Ba2SrHf2O7 (I4/mmm, no. 139), neutral Sr antisite on the Hf site, 24-atom host supercell, chemical potentials taken from the elemental phases by r2SCAN+D3(BJ)-ATM (remark: doubtful: it includes the strain energy of another functional's geometry) → E_form 9.97 eV
MgMo2Si2 (P4/mbm, no. 127), neutral O interstitial, 30-atom host supercell, chemical potentials taken from the elemental phases by LAK (remark: doubtful: it includes the strain energy of another functional's geometry) → E_form -1.01 eV
La2Au4Ga3Sb (P-4m2, no. 115), neutral Ga antisite on the La site, 30-atom host supercell, chemical potentials taken from the elemental phases by PET-OMat-S (machine-learned potential) → E_form 3.20 eV
Y2Ru3PtSi4 (P-4m2, no. 115), neutral vacancy on the Ru sublattice (site 1 of 3), 30-atom host supercell, chemical potentials taken from the elemental phases by r²SCAN → E_form 2.47 eV
SrIr2GaSn (P4/nmm, no. 129), neutral vacancy on the Ir sublattice (4-fold site), 30-atom host supercell, chemical potentials taken from the elemental phases by MACE-MPA-0 (machine-learned potential) → E_form 0.50 eV
SrYAgSe3 (C2/m, no. 12), neutral vacancy on the Se sublattice (next to 2 Sr and 3 Y), 36-atom host supercell, chemical potentials taken from the elemental phases by HSE → E_form 3.53 eV
MgIr2In (P4/mmm, no. 123), neutral vacancy on the In sublattice, 32-atom host supercell, chemical potentials taken from the elemental phases by GGA-PBEsol → E_form 4.09 eV
Hf5Al2N3 (R-3m, no. 166), neutral vacancy on the N sublattice (site 1 of 2), 40-atom host supercell, chemical potentials taken from the elemental phases by GGA-PBEsol → E_form 4.75 eV
InAl3B4As8 (Cm), neutral As-on-B antisite (site 2 of 4), 48-atom cell, from the pure elements by GGA-PBEsol → E_form 0.59 eV
PtSTe (C2/m), neutral Pt-on-Te antisite, 36-atom cell, from the pure elements by r²SCAN (remark: doubtful: it includes the strain energy of another functional's geometry) → E_form 1.15 eV
YSc2RhAl3Si2 (Amm2, no. 38), neutral vacancy on the Rh sublattice, 36-atom host supercell, chemical potentials taken from the elemental phases by rSCAN (remark: doubtful: it includes the strain energy of another functional's geometry) → E_form 3.76 eV
TaBSe (R-3m, no. 166), neutral Ta self-interstitial, 24-atom host supercell, chemical potentials taken from the elemental phases by optB86b-vdW (remark: doubtful: it includes the strain energy of another functional's geometry) → E_form 3.84 eV